First-principles data

ZrV2O6 (space group Cm), uud spin arrangement / GGA-PBEsol / average distance from each atom to its closest neighbor: 1.855 Å
RbInS2 (space group R-3m) / GGA-PBEsol / stiffness matrix element C33: 84.46 GPa / stiffness matrix element C44: 24.88 GPa / isotropic Poisson ratio (VRH): 0.287 / polycrystalline longitudinal sound velocity: 4.245 km s⁻¹ / polycrystalline shear wave velocity: 2.320 km s⁻¹ / elastic-constant Debye temperature T_D: 264.1 K
Co2PdFe9 (space group P4/mmm) / SevenNet-0 (machine-learned potential) / bulk elastic modulus: 240 GPa
Nb3Rh (space group Pm-3n) / HSE / density of electronic states g(E) within roughly 0.2 eV on either side of the Fermi level: 0.339 states/eV per atom
PtSSe (space group P6_3mc) / r2SCAN+rVV10 / enthalpy of formation: -0.47 eV per atom
Ni7Cu3 (space group C2/m) / GGA-PBEsol / lattice parameter along the a axis: 12.57 Å / unit-cell parameter b: 3.489 Å / c-axis lattice parameter: 4.942 Å / density: 9.394 g/cm3 / average distance from each atom to its closest neighbor: 2.453 Å / conventional unit cell angle β: 101.2 °
FeMnPtPd2Ni3 (space group Pm), at 6 GPa / GGA-PBEsol / magnetic moment: 1.16 μB/atom
Cu3BiS4 (space group P-43m) / r²SCAN / volume per atom: 20.2 Å³/atom
MnFeSn (space group Pnma), (001) biaxial strain, ε = -1.2% / GGA-PBEsol / lattice parameter along the a axis: 5.218 Å / unit-cell parameter b: 4.111 Å / c-axis lattice parameter: 7.977 Å / density: 8.908 g/cm3 / average distance from each atom to its closest neighbor: 2.578 Å / minimum distance from Mn to its nearest neighbors: 2.609 Å
Xe (space group Fm-3m) / TASK (remark: doubtful) / hole effective mass m_h* harmonically averaged over directions: 2.542 m_e
ordered Ge0.875Si0.125 (space group P-4m2) / PET-OMAD-S (machine-learned potential) (remark: without LO-TO splitting) / highest phonon wavenumber at q = 0 (without LO–TO splitting): 381 cm-1
ordered PbS0.4Se0.2Te0.4 (space group I4mm) / GGA-PBEsol / volume per atom: 29.8 Å³/atom
ordered Sr0.25Ca0.75Cu (space group P3m1), under uniaxial strain of +1% in the [1-100] direction / HSEsol / density of electronic states g(E) within roughly 0.2 eV on either side of the Fermi level: 0.434 states/eV per atom
L21 CrCo2Ge / PBEsol+DMFT / maximum PM-phase persistent d-shell moment: 2.924 μB / highest instantaneous on-site magnetic moment of the d electrons: 3.285 μB
RbKNaP (space group P6_3mc) / LDA / volume per atom: 29.6 Å³/atom
RbCrSe2 (space group R-3m) / WC / hole effective mass m_h* harmonically averaged over directions: 1.759 m_e / Voigt–Reuss–Hill shear modulus: 28.97 GPa / Young's modulus (Voigt–Reuss–Hill average): 72.66 GPa / stiffness matrix element C11: 93.71 GPa / stiffness matrix element C12: 25.92 GPa / stiffness matrix element C13: 29.64 GPa
Ge5Si4C (space group Imm2) / HSE (remark: doubtful: it includes the strain energy of another functional's geometry) / enthalpy of formation: 0.25 eV per atom
NbTiN (space group P4/nmm) / r²SCAN / computed electronic band gap: 0.00 eV
WTi2Al3 (space group Amm2), under uniaxial strain of -1.2% in the [001] direction / r²SCAN / density of electronic states g(E) within roughly 0.2 eV on either side of the Fermi level: 0.630 states/eV per atom / total energy per atom referenced to zero strain: 0.845 meV/atom / uniaxial tensile stress (negative in compression): -1.335 GPa
Ba2Pt4Sn3Bi (space group P-4m2) / GGA-PBEsol / enthalpy of formation: -0.75 eV per atom
K2PbCd2Te4 (space group C2/m), under uniaxial strain of +1% in the [100] direction / GGA-PBEsol / computed E_g (direct): 1.278 eV
BaLuTe2Cl (space group P4/mmm) / r²SCAN / bulk elastic modulus: 43 GPa
Al2F3 (space group C2/m) / GGA-PBEsol / enthalpy of formation: -2.41 eV per atom
CS2 (space group P42/mnm), +2.25% biaxial strain in the (001) plane, other dimensions held / mBEEF (remark: doubtful) / hole effective mass m_h* harmonically averaged over directions: 1.440 m_e